According to DD-PBE0 on HSE06 geometries, Ca on Ga's site next to a vacancy of O in beta-Ga2O3 (C2/m) (charge 0, spin 1/2, on the O site with 3 Ga at a mean 1.91 Å and the Ga site with 6 O at a mean 2.00 Å, about C1 symmetry) (remark: this charge is never the stable one) has a total spin population on the Ca atoms of 0.10 electrons, a total spin population on the Ga atoms of 0.57 electrons and a total spin population on the O atoms of 0.33 electrons.
According to PBEsol on HSE06 geometries, a complex of substitutional calcium on the gallium site and substitutional manganese on the gallium site (Ca<sub>Ga</sub>–Mn<sub>Ga</sub>) in wurtzite GaN (P6<sub>3</sub>mc, hexagonal) (charge state 0, total spin 3/2, point group approx. Cs) has a total spin population on the Ca atoms of 0.01 electrons, a total spin population on the Ga atoms of 0.14 electrons, a total spin population on the Mn atoms of 2.64 electrons and a total spin population on the N atoms of 0.22 electrons.